{"formula": "Na2CuAs", "sg": "Cmcm, no. 63", "xc": "r2SCAN+D3(BJ)", "calculated band gap [eV]": 0.8}
{"formula": "BaPdCuGa", "sg": "R3m", "case": "+1.5% biaxial strain in the (0001) plane", "xc": "HSE06 hybrid DFT", "calculated band gap [eV]": 0.0}
{"formula": "ordered Ta0.75Nb0.25W", "sg": "Pmm2, no. 25", "xc": "PBEsol+DMFT", "calculated band gap [eV]": 0.0}
{"formula": "ordered Ga0.75Al0.25Sb", "sg": "Pm, no. 6", "xc": "HISS", "calculated band gap [eV]": 1.1}
{"formula": "Sr2AsCl", "sg": "R-3m", "case": "+3% biaxial strain in the (0001) plane", "xc": "PBEsol+D3", "calculated band gap [eV]": 1.5}
{"formula": "dibarium stannate", "sg": "Pbam, no. 55", "xc": "HSE06 hybrid DFT", "calculated band gap [eV]": 3.6}
{"formula": "Ba3Mg3AsN2H3", "sg": "R3, no. 146", "xc": "HISS", "calculated band gap [eV]": 2.4}
{"formula": "MgZn4Se3Te2", "sg": "R3m, no. 160", "case": "-2% biaxial strain in the (0001) plane", "xc": "HSE06 hybrid DFT", "calculated band gap [eV]": 1.5}
{"formula": "Ni3Ge", "sg": "P63/mmc", "case": "+2.4% uniaxial strain along [1-100]", "xc": "PBEsol+SOC", "calculated band gap [eV]": 0.0}
{"formula": "ZrMoS4", "sg": "Pm", "xc": "MN12-SX", "remark": "doubtful", "calculated band gap [eV]": 0.3}
{"formula": "ordered In0.2Al0.8Sb", "sg": "Imm2, no. 44", "xc": "PBEsol0", "calculated band gap [eV]": 2.2}
{"formula": "LaCo2SnSi", "sg": "I4mm, no. 107", "case": "on the lattice of LaCo2SiGe", "xc": "mBEEF", "calculated band gap [eV]": 0.0}
{"formula": "ZrV3C4", "sg": "Pm-3m, no. 221", "case": "on the lattice of TaV3C4", "xc": "HSE06 hybrid DFT", "calculated band gap [eV]": 0.0}
{"formula": "HfPtNiZn", "sg": "F-43m", "case": "+2% biaxial strain in the (111) plane, other dimensions held", "xc": "HSE06 hybrid DFT", "calculated band gap [eV]": 0.0}
{"formula": "Ta2HfC3", "sg": "Immm", "case": "on the lattice of Ta2TiC3", "xc": "HSE06 hybrid DFT", "calculated band gap [eV]": 0.0}
{"formula": "Cd3HgS2Te2", "sg": "R3m, no. 160", "xc": "optB86b-vdW", "calculated band gap [eV]": 0.0}